{"formula": "gas-phase reaction Ru(CO)4(OH2) → Ru(CO)4 + H2O", "xc": "PBE0-D3(BJ)", "Ru-O distance to the leaving ligand in the reactant [Å]": 2.241, "total Wiberg-Mayer bond order to the leaving ligand": 0.21, "relaxed force constant of the bond that breaks [N/m]": 97, "Bader charge on the leaving ligand in the reactant [e]": 0.08, "electronic dissociation energy to unrelaxed fragments [kJ/mol]": 102}
{"formula": "the gas-phase reaction Ru(acac)2 → Ru(acac) + acac", "case": "acac: acetylacetonato", "xc": "PBE0-D3(BJ)", "Ru-O distance to the leaving ligand in the reactant [Å]": 1.992, "total Wiberg-Mayer bond order to the leaving ligand": 0.92, "Bader charge on the leaving ligand in the reactant [e]": -0.64, "electronic dissociation energy to unrelaxed fragments [kJ/mol]": 525}